Within transition-state theory on HSE06-D3(BJ)//r2SCAN+rVV10, the reaction SiH2Cl* → SiH2* + Cl* (decomposition of an adsorbed fragment; the group's Cl moves to a surface Si atom that is three or more bonds from its site, and its Si atom bonds to a surface Si atom that is two bonds from its site) at the two atoms of one dimer (Si-SiH2Cl and Si-Cl) on otherwise clean Si(001)-2×1 (2.36 nm² cell) (remark: r2SCAN+rVV10 missed its lab check on barriers; a state with two lone dangling bonds may have a lower, spin-polarized form) is found to have a base-10 logarithm of the barrier-crossing rate constant in s⁻¹ at 400 °C of 7.1, a base-10 logarithm of the barrier-crossing rate constant in s⁻¹ at 600 °C of 8.2, a base-10 logarithm of the barrier-crossing rate constant in s⁻¹ at 800 °C of 8.8 and a base-10 logarithm of the barrier-crossing rate constant in s⁻¹ at 1000 °C of 9.3.
Within transition-state theory on r2SCAN+rVV10, the etch step (*Si)SiCl3 + Cl(g) → *Si• + SiCl4(g) (Cl• breaking the last Si-Si back bond; once the site has reacted with 2 Cl2) on Si0.5Ge0.5(100)-(2×1) surface, each dimer atom capped by one Cl (1.22 nm² cell) (remark: this method missed its lab check on barriers; includes the strain of a crowded layer; one random arrangement of the alloy; semilocal DFT tends to lower or remove radicals' barriers) is found to have a log10 k_ads→TS (s⁻¹) at 25 °C, adsorbed state as reactant of 4.5, a log10 k_ads→TS (s⁻¹) at 250 °C, adsorbed state as reactant of 7.9 and a log10 k_ads→TS (s⁻¹) at 600 °C, adsorbed state as reactant of 9.6.
Within transition-state theory on r2SCAN+rVV10, the reaction O-SiCl3* + H2O → O-SiCl2(OH)* + HCl (co-reactant's ligand exchange; following O-H* + SiCl4 → O-SiCl3* + HCl; the grafted Si is bonded to one O of the surface) on OH-terminated amorphous SiO2 (4.1 OH/nm²) (1.45 nm² cell) (remark: this method missed its lab check on barriers; a higher saddle may lie on the way; one patch of a glass that a learned potential made) is found to have a log10 k_ads→TS (k in s⁻¹) at 300 °C of 5.0 and a log10 k_ads→TS (k in s⁻¹) at 400 °C of 5.7.